[r2SCAN meta-GGA] glassy tin magnesium gallium oxide (Sn0.75Mg0.17Ga0.08O1.79) (remark: a learned potential made the glass): static dielectric constant = 14.4
[r2SCAN meta-GGA] amorphous Ge63Zr30Bi7 oxide (remark: a learned potential made the glass): static dielectric constant = 11.9
[r2SCAN meta-GGA] glassy Nb-Si-Ti-O (cation ratio Nb:Si:Ti = 78:15:7) (remark: a learned potential made the glass): static dielectric constant = 18.6
[r2SCAN meta-GGA] glassy indium tungsten zinc oxide (In0.74W0.18Zn0.08O1.73) (remark: a learned potential made the glass): static dielectric constant = 17.2
[r2SCAN meta-GGA] glassy (Al0.66Y0.34)2O3 (remark: a learned potential made the glass): static dielectric constant = 13.1
[r2SCAN meta-GGA] glassy ZTO (Zn:Sn = 64:36) (remark: a learned potential made the glass): static dielectric constant = 14.8
[r2SCAN meta-GGA] glassy Zn-Al-O (cation ratio Zn:Al = 80:20) (remark: a learned potential made the glass): static dielectric constant = 10.8
[r2SCAN meta-GGA] glassy aluminum strontium hafnium oxide (Al0.6Sr0.21Hf0.19O1.49) (remark: a learned potential made the glass): static dielectric constant = 11.0
[r2SCAN meta-GGA] glassy Se-Ge (33 at.% Ge, balance Se) (remark: a learned potential made the glass): static dielectric constant = 8.45
[r2SCAN meta-GGA] glassy Se-Ge-S-Sn (27 at.% Ge, 20 at.% S and 13 at.% Sn, balance Se) (remark: a learned potential made the glass): static dielectric constant = 16.7
[r2SCAN meta-GGA] amorphous Zr62Ta24Hf14 oxide (remark: a learned potential made the glass): static dielectric constant = 22.7
[r2SCAN meta-GGA] glassy Si-Ba-B-O (cation ratio Si:Ba:B = 76:17:7) (remark: a learned potential made the glass): static dielectric constant = 5.71
[r2SCAN meta-GGA] glassy Al-Ta-O (cation ratio Al:Ta = 91:9) (remark: a learned potential made the glass): static dielectric constant = 9.80
[r2SCAN meta-GGA] amorphous Si29S71 (remark: a learned potential made the glass): static dielectric constant = 4.41
[r2SCAN meta-GGA] amorphous Si70Ca24Al6 oxynitride with 68% N (remark: a learned potential made the glass): static dielectric constant = 9.16
[r2SCAN meta-GGA] amorphous indium gallium silicon oxide (Ga/(In+Ga+Si) = 0.25, Si/(In+Ga+Si) = 0.08) (remark: a learned potential made the glass): static dielectric constant = 14.4
[r2SCAN meta-GGA] glassy Al28.7Si8.9Hf2.8O45.9N13.7 (remark: a learned potential made the glass): static dielectric constant = 9.41
[r2SCAN meta-GGA] glassy Ca17.6Si16.7Al9.7O37.6N18.5 (remark: a learned potential made the glass): static dielectric constant = 10.8
[r2SCAN meta-GGA] glassy S-Ge (42 at.% Ge, balance S) (remark: a learned potential made the glass): static dielectric constant = 11.4
[r2SCAN meta-GGA] glassy Te-Sb-Ga (25 at.% Sb and 11 at.% Ga, balance Te) (remark: a learned potential made the glass): static dielectric constant = 32.1
[r2SCAN meta-GGA] glassy indium gallium zinc tungsten oxide (In0.39Ga0.29Zn0.19W0.13O1.6) (remark: a learned potential made the glass): static dielectric constant = 14.8
[r2SCAN meta-GGA] glassy Si21.9Al19.4O29.9N28.7 (remark: a learned potential made the glass): static dielectric constant = 8.17
[r2SCAN meta-GGA] glassy La35.4Al3.7Si2.5O47.9N10.5 (remark: a learned potential made the glass): static dielectric constant = 26.0
[r2SCAN meta-GGA] amorphous Hf52Sc48 oxide (remark: a learned potential made the glass): static dielectric constant = 20.5
[r2SCAN meta-GGA] glassy tin zinc magnesium oxide (Sn0.6Zn0.29Mg0.11O1.6) (remark: a learned potential made the glass): static dielectric constant = 14.0
[r2SCAN meta-GGA] amorphous La95Si5 oxide (remark: a learned potential made the glass): static dielectric constant = 26.3
[r2SCAN meta-GGA] glassy Hf-Si-Ta-O (cation ratio Hf:Si:Ta = 85:10:5) (remark: a learned potential made the glass): static dielectric constant = 18.7
[r2SCAN meta-GGA] glassy ZTO (Zn:Sn = 80:20) (remark: a learned potential made the glass): static dielectric constant = 13.8
[r2SCAN meta-GGA] amorphous In47Ge20Sn17Al16 oxide (remark: a learned potential made the glass): static dielectric constant = 13.6
[r2SCAN meta-GGA] glassy Al16.8B13.8Si12.5O29N27.9 (remark: a learned potential made the glass): static dielectric constant = 8.04
[r2SCAN meta-GGA] glassy hafnium barium zirconium oxide (Hf0.38Ba0.37Zr0.25O1.63) (remark: a learned potential made the glass): static dielectric constant = 16.4
[r2SCAN meta-GGA] glassy aluminum silicon titanium oxide (Al0.61Si0.34Ti0.05O1.695) (remark: a learned potential made the glass): static dielectric constant = 7.33